Calculated properties

Formula & Symmetry & Functional & Result \\
\hline
C20H13N3OS & No. 2 & r2SCAN+rVV10 & d_NN(C–H) 1.08 Å; d_NN(C–C) 1.21 Å; d_NN(C–N) 1.33 Å; d_NN(C–O) 1.36 Å; d_NN(N–S) 1.61 Å \\
SrNb7O9 & P4/mmm & r2SCAN & imaginary dielectric function ε_2 (interband only) at 0.5 eV 9.5; imaginary dielectric function ε_2 (interband only) at 0.75 eV 20; imaginary dielectric function ε_2 (interband only) at 1 eV 21; imaginary dielectric function ε_2 (interband only) at 1.25 eV 21; imaginary dielectric function ε_2 (interband only) at 1.5 eV 17; imaginary dielectric function ε_2 (interband only) at 2 eV 15 \\
Se2Sr3Te & No. 71 & r2SCAN+rVV10 & linear pressure coefficient of E_g -57.4 meV/GPa; calculated dE_g/d ln V 2.44 eV; calculated slope of the minimum direct gap vs. ln(V/V_0) 1.76 eV; bulk modulus −V(∂P/∂V) 42.5 GPa \\
K5Sb3Sn & No. 14 & r2SCAN+rVV10 & electron band mass 1.50 m0 \\
Ir2PdRh9 & No. 123 & r2SCAN & reflectance (λ = 450 nm) 77 %; reflectance (λ = 550 nm) 81 %; reflectance (λ = 633 nm) 82 %; reflectance (λ = 650 nm) 82 % \\
Li3PrSe3 & No. 148 & r2SCAN & V/N 24 Å³ per atom \\
GaLa3MnSe7 & No. 173 & r2SCAN+rVV10 & abs(C_Q) for Mn 2.92 MHz; highest nuclear quadrupole resonance frequency of manganese 0.875 MHz; principal component of the electric field gradient at the gallium site -0.198 ×10²¹ V/m²; Ga-site field-gradient asymmetry parameter 0.00; abs(C_Q) for Ga 0.821 MHz; highest nuclear quadrupole resonance frequency of gallium 0.410 MHz \\
Sr2PN3 & Cmcm & HSE06 & calculated E_gap 2.8 eV \\